Computed values

an O vacancy with 2 Y in place of 2 Hf beside it near the interface of monoclinic HfO2(001) on amorphous SiO2, 0.2 Å into the monoclinic HfO2 from interface 1
functional: HSE06 hybrid DFT
remark: one site in one model; a metastable level; the defect moves or rebonds away from this site; involves a charge at which the stack's own anions bond to each other; this method missed its lab check
Fermi level above the monoclinic HfO2 VBM at which charge states +2 and +1 have equal formation energy: 1.69 eV